{"formula": "gaseous ZrEtCl", "case": "name: chloro(ethyl)zirconium", "xc": "binary-encounter-Bethe (BEB) theory on G0W0 levels//ωB97X-D3(BJ)", "remark": "not checked against measurements; a ground state's spin is unsure", "σ_ion (total, electron impact, 8 eV) [Å²]": 0.518, "σ_ion (total, electron impact, 10 eV) [Å²]": 1.40, "σ_ion (total, electron impact, 12 eV) [Å²]": 2.49, "σ_ion (total, electron impact, 15 eV) [Å²]": 4.80, "σ_ion (total, electron impact, 20 eV) [Å²]": 8.38, "σ_ion (total, electron impact, 30 eV) [Å²]": 12.8}
{"formula": "gaseous FeBr(CO)2", "case": "name: bromodicarbonyliron", "xc": "binary-encounter-Bethe (BEB) theory on G0W0 levels//ωB97X-D3(BJ)", "remark": "not checked against measurements; a ground state's spin is unsure", "σ_ion (total, electron impact, 8 eV) [Å²]": 0.00268, "σ_ion (total, electron impact, 10 eV) [Å²]": 0.275, "σ_ion (total, electron impact, 12 eV) [Å²]": 1.26, "σ_ion (total, electron impact, 15 eV) [Å²]": 2.81, "σ_ion (total, electron impact, 20 eV) [Å²]": 5.28, "σ_ion (total, electron impact, 30 eV) [Å²]": 9.33}
{"formula": "gaseous Fe(CO)3(NCMe)", "case": "name: (acetonitrile)tricarbonyliron", "xc": "binary-encounter-Bethe (BEB) theory on Hartree-Fock orbitals with an ωB97M-V threshold", "remark": "not checked against measurements", "σ_ion (total, electron impact, 8 eV) [Å²]": 0.246, "σ_ion (total, electron impact, 10 eV) [Å²]": 0.619, "σ_ion (total, electron impact, 12 eV) [Å²]": 1.09, "σ_ion (total, electron impact, 15 eV) [Å²]": 1.84}